r²SCAN with HSE06 band edges gives F on O's site in AlAsO4 (P3121) (site 6c at 0.11 0.7 0.28) a transition level above valence band (+1/0) of 3.44 eV, a transition level below conduction band (+1/0) of 2.84 eV, a transition level above valence band (0/-1) of 3.78 eV and a transition level below conduction band (0/-1) of 2.50 eV.

DD-RSH-CAM predicts that the Si interstitial in zinc-blende indium monophosphide (remark: further charges may be stable) has a transition level above valence band (+2/0) of 1.41 eV and a transition level below conduction band (+2/0) of 0.05 eV.